Calculated properties

DFT-LDA run on SnAlCu6 (space group P-6m2) finished: calculated bandgap = 0.0 eV
TPSS run on MoNb (space group Imm2) finished: calculated bandgap = 0.0 eV
TASK run on BaSb3 (space group P2_1/c), under biaxial strain of -3.6% in the (001) plane finished: calculated bandgap = 1.0 eV
HSE run on Sr2MgSe3 (space group P-3m1) finished: calculated bandgap = 3.1 eV
DD-RSH-CAM run on Al6N5As (space group R3), +1% biaxial strain in (0001), no Poisson relaxation finished: calculated bandgap = 3.3 eV
optPBE-vdW run on Nb3B4 (space group Immm), ε = +3.6% along [100], all other strain components zero finished: calculated bandgap = 0.0 eV [measured: unstrained Nb3B4 (Immm): band gap = 0 eV (metallic, no gap)]
OFR2 run on YbRbSe2 (space group R-3m), under biaxial strain of -0.5% in the (0001) plane (remark: 4f levels left out) finished: calculated bandgap = 2.0 eV
HSE06+D3(BJ) run on Zr3HfS4Se4 (space group P3m1) finished: calculated bandgap = 1.3 eV
MS0 run on Sn2HfS6, sheet finished: calculated bandgap = 1.5 eV
BLYP run on Zn2PbO3 (space group Immm) finished: calculated bandgap = 1.8 eV
HSE run on VMg2O3 (space group Immm) finished: calculated bandgap = 3.3 eV
PBEsol+DMFT run on Al5CoTi2 (space group P4/mmm) finished: calculated bandgap = 0.0 eV